Calculated properties

reaction Zn(Me-amd)* → Zn* + Me-amd* on Rh(111), Me-amd: N,N'-dimethylacetamidinate by RPBE//rev-vdW-DF2 => intrinsic activation energy of the surface step, from the adsorbed reactant 0.00 eV
the reaction CH3CH* → CH3C* + H* on Al-terminated Al3Ta(110) by RPBE//rev-vdW-DF2 => intrinsic activation energy of the surface step, from the adsorbed reactant 1.06 eV
the reaction HF* → F* + H* on Al/Ir-terminated IrAl(110) by optB88-vdW//rev-vdW-DF2 (remark: the same calculation in rev-vdW-DF2 missed its lab check) => intrinsic activation energy of the surface step, from the adsorbed reactant 0.03 eV, TS energy vs. gas-phase reactant -0.26 eV
dissociation of adsorbed AlH$_{2}$(acac) into adsorbed AlH$_{2}$ and adsorbed acac on Al/Ni-terminated NiAl(110), acac: acetylacetonate by rev-vdW-DF2 (remark: this method missed its lab check) => intrinsic activation energy of the surface step, from the adsorbed reactant 1.41 eV, TS energy vs. gas-phase reactant -0.53 eV
the reaction Al(Me-amd)(C2H5)* → Al(Me-amd)* + C2H5* on Al/Co-terminated CoAl(110), Me-amd: N,N'-dimethylacetamidinate by rev-vdW-DF2 (remark: this method missed its lab check) => intrinsic activation energy of the surface step, from the adsorbed reactant 0.26 eV
the reaction CH2C* → CHC* + H* on Ru(10-11) by rev-vdW-DF2 (remark: this method missed its lab check) => intrinsic activation energy of the surface step, from the adsorbed reactant 0.39 eV
reaction MoO* → Mo* + O* on Mo(110) precovered with 10.7 O per nm², slab area 1.12 × 10⁻¹⁴ cm² per cell by r2SCAN+rVV10//rev-vdW-DF2 (remark: the same calculation in rev-vdW-DF2 missed its lab check on clean surfaces' barriers; the layer rearranges into a higher form than its reference, and a lower one may exist; an adsorbed state may be short-lived; the layer has a lower arrangement that the search missed; the saddle has no imaginary mode on a rigid slab) => intrinsic activation energy of the surface step, from the adsorbed reactant 1.00 eV
(CH$_{3}$)$_{3}$CN* → CH$_{3}$C(CH$_{2}$)(CH$_{3}$)N* + H* on the Si-terminated Mo$_{3}$Si(110) surface by r2SCAN+rVV10//rev-vdW-DF2 (remark: the same calculation in rev-vdW-DF2 missed its lab check) => intrinsic activation energy of the surface step, from the adsorbed reactant 1.39 eV
the reaction CH2CNCH* → CH2CNC* + H* on Ir(111) by optB88-vdW//rev-vdW-DF2 (remark: the same calculation in rev-vdW-DF2 missed its lab check) => intrinsic activation energy of the surface step, from the adsorbed reactant 0.81 eV
reaction Ti(N(CH3)2)3(Cp)* → Ti(cyclo[CCHCHCHCH])(N(CH3)2)3* + H* on Si-terminated TiSi(210) (axes b < c < a) by r2SCAN+rVV10//rev-vdW-DF2 (remark: the same calculation in rev-vdW-DF2 missed its lab check; the barrier may be too low, as DFT didn't follow the whole path) => intrinsic activation energy of the surface step, from the adsorbed reactant 0.65 eV, TS energy vs. gas-phase reactant -0.62 eV
scission of chemisorbed Ru(PF$_{3}$)$_{2}$ into adsorbed Ru(PF$_{3}$) and adsorbed PF$_{3}$ on CsCl-type RuSi(110) with Ru/Si termination by rev-vdW-DF2 (remark: this method missed its lab check; an earlier saddle may be higher) => intrinsic activation energy of the surface step, from the adsorbed reactant 1.27 eV
decomposition RhCl(CO)* → Rh(CO)* + Cl* over MnP-structured RhSi (011), Si termination, axes b < a < c by RPBE//rev-vdW-DF2 => intrinsic activation energy of the surface step, from the adsorbed reactant 0.28 eV
surface reaction SiClN(C(CH$_{3}$)(NCH(CH$_{3}$)$_{2}$))(CH(CH$_{3}$)$_{2}$)(ads) → SiN(C(CH$_{3}$)(NCH(CH$_{3}$)$_{2}$))(CH(CH$_{3}$)$_{2}$)(ads) + Cl(ads) on CoSi(100) with Co/Si termination by optB88-vdW//rev-vdW-DF2 (remark: the same calculation in rev-vdW-DF2 missed its lab check) => intrinsic activation energy of the surface step, from the adsorbed reactant 0.29 eV
reaction NbH(Cp)* → Nb(Cp)* + H* on Si-terminated NbSi2(10-12) by optB88-vdW//rev-vdW-DF2 (remark: the same calculation in rev-vdW-DF2 missed its lab check) => intrinsic activation energy of the surface step, from the adsorbed reactant 0.56 eV
HN(CH$_{3}$)$_{2}$* → N(CH$_{3}$)$_{2}$* + H* on the Si-terminated CoSi$_{2}$(111) surface by RPBE//rev-vdW-DF2 => intrinsic activation energy of the surface step, from the adsorbed reactant 1.00 eV, TS energy vs. gas-phase reactant 0.53 eV
elementary step *W(CH$_{3}$C(CH$_{2}$)(CH$_{3}$)N)((CH$_{3}$)$_{3}$CN) → *W((CH$_{3}$)$_{3}$CN) + *CH$_{3}$C(CH$_{2}$)(CH$_{3}$)N over W(110) by optB88-vdW//rev-vdW-DF2 (remark: the same calculation in rev-vdW-DF2 missed its lab check; a ligand is bound by another atom than usual) => intrinsic activation energy of the surface step, from the adsorbed reactant 0.74 eV
the reaction Ta(NH3)I2* → Ta(NH3)I* + I* on N-terminated ε-TaN(10-11) by r2SCAN+rVV10//rev-vdW-DF2 (remark: the same calculation in rev-vdW-DF2 missed its lab check) => intrinsic activation energy of the surface step, from the adsorbed reactant 0.05 eV
Al(CH$_{3}$)I* → Al(CH$_{3}$)* + I* on the Al-terminated Al$_{3}$Ti(110) surface by rev-vdW-DF2 (remark: this method missed its lab check; the top lies below the separated reactants or products) => intrinsic activation energy of the surface step, from the adsorbed reactant 0.04 eV
surface reaction CH$_{2}$CHCC(ads) → CHCHCC(ads) + H(ads) on the Mo/N-terminated (001) plane of β-Mo$_{2}$N by rev-vdW-DF2 (remark: this method missed its lab check; the program warned about an electronic state) => intrinsic activation energy of the surface step, from the adsorbed reactant 0.54 eV
Pt(CH$_{2}$CHCH$_{2}$)(ads) → Pt(ads) + CH$_{2}$CHCH$_{2}$(ads) on PtSi(011) (Si termination, axis order b < a < c) by RPBE//rev-vdW-DF2 => intrinsic activation energy of the surface step, from the adsorbed reactant 0.54 eV
decomposition CH$_{3}$CHNHCH$_{3}$* → CH$_{3}$CNHCH$_{3}$* + H* over Ni-terminated δ-Ni$_{2}$Si(100), indexed with b < a < c by optB88-vdW//rev-vdW-DF2 (remark: the same calculation in rev-vdW-DF2 missed its lab check) => intrinsic activation energy of the surface step, from the adsorbed reactant 0.90 eV
reaction H2* → 2 H* on Si-terminated C54-TiSi2(111) by rev-vdW-DF2 (remark: this method missed its lab check; DFT didn't follow the whole path) => intrinsic activation energy of the surface step, from the adsorbed reactant 0.22 eV, TS energy vs. gas-phase reactant 0.17 eV
the reaction AlH(N(CH3)3)* → Al(N(CH3)3)* + H* on Al-terminated RuAl(100) by rev-vdW-DF2 (remark: this method missed its lab check) => intrinsic activation energy of the surface step, from the adsorbed reactant 0.92 eV
OSiO* → SiO* + O* on the Si-terminated NiSi$_{2}$(111) surface by rev-vdW-DF2 (remark: this method missed its lab check) => intrinsic activation energy of the surface step, from the adsorbed reactant 1.89 eV